{"compound": "Y2Cu3Ga2", "space_group": "C2/m", "method": "GAM", "ΔHf [eV atom⁻¹]": -0.32}
{"compound": "GdScGe", "space_group": "I4/mmm", "method": "rMS-RPBEl", "remark": "doubtful: it includes the strain energy of another functional's geometry", "ΔHf [eV atom⁻¹]": -0.76}